Ta4HfC5 (space group R-3m), zirconium at the hafnium position, 1 in every 4 substituted / r²SCAN / ΔE_sub 0.2 eV
InScYN3, (010) thin film, around 7 Å in thickness, indices relative to the ordered structure's axes, outermost Y exchanged for Al / rev-vdW-DF2 / E_vac − E_VBM 4.9 eV
InGaSb2 (space group P3m1), (11-20) surface, 6.8 Å film / PET-MAD-S 1.6 (machine-learned potential) / E_surf 0.5 J m-2
RbAsF6 (space group R-3), (11-20) surface, d_slab = 11.7 Å / PET-MAD-S 1.6+D3(BJ) (machine-learned potential) / E_surf 0.2 J m-2